Simulation summary

1. clean Cu(111), surface Cu atom (bonded to 9 Cu, and to 2 C of the adsorbate; 0.1 Å above the adsorbate-free surface's top heavy atom; one of 2 alike) beside intact adsorbed C2H2, at a coverage of 1.14/nm²: r²SCAN on r²SCAN+rVV10 geometries ground-state Bader charge of Cu 0.19 e, final-state partial charge on Cu from Bader analysis, including the charge of the core hole 0.67 e